Compound & Space group & Method & Result \\
\hline
Ti$_{4}$MgO$_{8}$ & #216 & r2SCAN+U & number of 3d electrons per titanium atom in filled states 2.0; occupied Ti 3d band centre relative to the VBM -4.81 eV; number of 2p electrons per oxygen atom in filled states 5.0; occupied O 2p band centre relative to the VBM -5.15 eV \\
Co$_{3}$NbP$_{4}$O$_{16}$ & #6 & r2SCAN+U & number of 2p electrons per oxygen atom in filled states 5.0; occupied O 2p band centre relative to the VBM -4.20 eV \\
Nb3PdAu & I4mm & r²SCAN & number of 4d electrons per niobium atom in filled states 4.2; occupied Nb 4d band center relative to the Fermi level -2.01 eV; number of 4d electrons per palladium atom in filled states 9.2; occupied Pd 4d band center relative to the Fermi level -3.35 eV; number of 5d electrons per gold atom in filled states 9.5; occupied Au 5d band center relative to the Fermi level -5.14 eV \\
Rb2LiGeI5 & Cmc21 & r2SCAN+rVV10 & number of 4p electrons per rubidium atom in filled states 6.0; occupied Rb 4p band centre relative to the VBM -9.98 eV; number of 4s electrons per germanium atom in filled states 2.0; occupied Ge 4s band centre relative to the VBM -6.34 eV; number of 4p electrons per germanium atom in filled states 1.8; number of 5p electrons per iodine atom in filled states 5.5 \\
Ga$_{6}$Ru$_{5}$Ni & #71 & r²SCAN & number of 4p electrons per gallium atom in filled states 2.0; occupied Ga 4p band center relative to the Fermi level -4.07 eV \\
cubic ETO & - & r²SCAN & number of 5d electrons per europium atom in filled states 0.8; occupied Eu 5d band center relative to the Fermi level -5.35 eV; number of 4f electrons per europium atom in filled states 6.6; occupied Eu 4f band center relative to the Fermi level -0.15 eV; number of 3d electrons per titanium atom in filled states 2.0; occupied Ti 3d band center relative to the Fermi level -5.84 eV \\
BaAu2Ga & Pmmn & r²SCAN & number of 5p electrons per barium atom in filled states 6.0; occupied Ba 5p band center relative to the Fermi level -13.95 eV; number of 5d electrons per gold atom in filled states 9.7; occupied Au 5d band center relative to the Fermi level -4.71 eV; number of 4s electrons per gallium atom in filled states 1.5; occupied Ga 4s band center relative to the Fermi level -6.18 eV \\
RaPuO$_{4}$(OH)·H$_{2}$O & #2 & r2SCAN+U & number of 6d electrons per plutonium atom in filled states 1.7; occupied Pu 6d band centre relative to the VBM -3.02 eV; number of 5f electrons per plutonium atom in filled states 4.8; occupied Pu 5f band centre relative to the VBM -1.53 eV; number of 2p electrons per oxygen atom in filled states 4.7; occupied O 2p band centre relative to the VBM -2.27 eV \\
Ga$_{2}$ZnRhSc$_{4}$ & #166 & r²SCAN & number of 3d electrons per scandium atom in filled states 1.9; occupied Sc 3d band center relative to the Fermi level -2.02 eV; number of 4d electrons per rhodium atom in filled states 8.4; occupied Rh 4d band center relative to the Fermi level -2.79 eV; number of 3d electrons per zinc atom in filled states 9.9; occupied Zn 3d band center relative to the Fermi level -7.47 eV \\
CsTl3Br6 & P21/c & r2SCAN+rVV10 & number of 5p electrons per cesium atom in filled states 6.0; occupied Cs 5p band centre relative to the VBM -7.09 eV; number of 6s electrons per thallium atom in filled states 1.7; occupied Tl 6s band centre relative to the VBM -3.90 eV; number of 6p electrons per thallium atom in filled states 1.0; number of 4p electrons per bromine atom in filled states 5.4 \\
quaternary Heusler CrFeCoGa & F-43m & r²SCAN & number of 4s electrons per gallium atom in filled states 1.2; occupied Ga 4s band center relative to the Fermi level -7.70 eV; number of 4p electrons per gallium atom in filled states 2.7; occupied Ga 4p band center relative to the Fermi level -3.80 eV \\
La4B6O15 & C2/c & r²SCAN & number of 2p electrons per oxygen atom in filled states 4.8; occupied O 2p band centre relative to the VBM -2.62 eV \\